Simulation summary

- CdZn5O6 (space group C222): r2SCAN meta-GGA formation energy -1.53 eV per atom
- SrTiNb2O8 (space group C2/m): r2SCAN meta-GGA formation energy -3.04 eV per atom
- PdCu2Ga (space group P4/mmm): HSE06 hybrid DFT formation energy -0.38 eV per atom
- Ta2PdSi2 (space group Immm): r2SCAN meta-GGA formation energy -0.59 eV per atom
- GaScInN3 (space group Imm2): DFT (PBEsol) formation energy -0.64 eV per atom
- BaSrGa2Si2 (space group P4mm): r2SCAN+SOC formation energy -0.30 eV per atom
- Sc3Ti3In2 (space group Amm2): DFT (PBEsol) formation energy -0.18 eV per atom
- YAuSe2 (space group R-3m): DFT (PBEsol) formation energy -1.06 eV per atom
- Rh7Ga (space group Fm-3m): PBEsol+SOC (remark: doubtful: it includes the strain energy of another functional's geometry) formation energy -0.16 eV per atom
- SrCa2Cd3O6 (space group C2/m): MACE-MPA-0+D3(BJ) (machine-learned potential) formation energy -2.20 eV per atom
- Rb2PdAsP (space group P2_1/m): rMS-RPBEl formation energy -0.51 eV per atom
- CdPbSSe (space group R3m): DFT (PBEsol) formation energy -0.43 eV per atom
- ordered In0.8Ga0.2P0.4Sb0.6 (space group R3m): TM (remark: doubtful: the cell isn't fully relaxed) formation energy -0.05 eV per atom
- BSeF (space group P3m1): r2SCAN+D3(BJ) formation energy -1.39 eV per atom
- CaMgAgAuZn (space group C222_1): DFT (PBEsol) formation energy -0.39 eV per atom
- AuCu2Zn (space group Pmmm): DFT (PBEsol) formation energy -0.09 eV per atom
- Ba2IrCu (space group R3m): DFT (PBEsol) formation energy -0.12 eV per atom
- Rb2MgCdAs2 (space group P-4m2): PET-OMAD-S (machine-learned potential) formation energy -0.54 eV per atom
- NaCdIrH6 (space group F-43m): RPA@r2SCAN formation energy -0.18 eV per atom
- FrBiF6 (space group R-3): r2SCAN+SOC formation energy -2.33 eV per atom
- Ge5S4Se (space group R-3m): DFT-LDA formation energy -0.31 eV per atom
- ordered Cd0.8Mg0.2Se (space group R-3m): DFT (PBEsol) formation energy -0.63 eV per atom
- ZrCuAl2 (space group P4/mmm): DFT-LDA formation energy -0.46 eV per atom
- ordered Mg0.25Zn0.75S0.5Se0.25Te0.25 (space group Pm): r2SCAN meta-GGA formation energy -0.93 eV per atom
- MgSc2Hf (space group P4/mmm): r2SCAN meta-GGA formation energy -0.04 eV per atom
- Hf2AgNi (space group Amm2): HSE06 hybrid DFT (remark: doubtful: it includes the strain energy of another functional's geometry) formation energy -0.05 eV per atom
- ordered W0.5Mo0.5Se1.5Te0.5 (space group P3m1): vdW-DF2 formation energy -0.36 eV per atom
- ordered InAs0.6Sb0.4 (space group R3m): r2SCAN meta-GGA formation energy -0.30 eV per atom
- AlGa3O4 (space group C2): r2SCAN+D4 formation energy -1.96 eV per atom
- RbKSe (space group Pnma): HSE06 hybrid DFT formation energy -1.18 eV per atom
- Cs2LiCdF6 (space group I4/mmm): r2SCAN meta-GGA formation energy -2.55 eV per atom
- MoPt3Cu2 (space group P4/mmm): optB88-vdW formation energy -0.24 eV per atom